{"formula": "NaBiTe2 (sodium bismuth telluride)", "sg": "#43", "xc": "DFT-PBE", "remark": "doubtful: it includes the strain energy of another functional's geometry", "enthalpy of formation [eV atom⁻¹]": -0.5}
{"formula": "Zr3GeO8", "sg": "#115", "xc": "PW91", "remark": "doubtful: it includes the strain energy of another functional's geometry", "enthalpy of formation [eV atom⁻¹]": -3.0}
{"formula": "NbW3C2N2", "sg": "Pmm2", "xc": "DFT-PBEsol", "enthalpy of formation [eV atom⁻¹]": -0.6}
{"formula": "CaBe2Ge2 (calcium beryllium germanide)", "sg": "#129", "xc": "DFT (LDA)", "enthalpy of formation [eV atom⁻¹]": -0.3}
{"formula": "Ta3RuC2 (tantalum ruthenium carbide)", "sg": "#194", "xc": "DFT-PBEsol", "enthalpy of formation [eV atom⁻¹]": -0.5}
{"formula": "vacancy-ordered double perovskite Rb2SnBr6", "xc": "DFT-PBE", "enthalpy of formation [eV atom⁻¹]": -1.4}
{"formula": "PbMnCl6 (lead manganese chloride)", "sg": "#51", "xc": "DFT-r2SCAN", "remark": "doubtful: it includes the strain energy of another functional's geometry", "enthalpy of formation [eV atom⁻¹]": -1.0}
{"formula": "CsSb (cesium antimonide)", "sg": "#216", "xc": "DFT-r2SCAN", "enthalpy of formation [eV atom⁻¹]": 0.7}
{"formula": "YBi2O4Br", "sg": "#123", "xc": "SCAN", "remark": "doubtful: it includes the strain energy of another functional's geometry", "enthalpy of formation [eV atom⁻¹]": -2.2}
{"formula": "ordered Ge0.5Si0.5C", "sg": "#156", "case": "P3m1 order with 38% unlike pairs", "xc": "LAK", "remark": "doubtful: it includes the strain energy of another functional's geometry", "enthalpy of formation [eV atom⁻¹]": 0.1}
{"formula": "NbP (niobium phosphide)", "sg": "#62", "xc": "DFT-PBEsol", "enthalpy of formation [eV atom⁻¹]": -1.0}
{"formula": "ZrWN2", "sg": "P-6m2", "xc": "PET-OMAD-S (machine-learned potential)", "enthalpy of formation [eV atom⁻¹]": -1.1}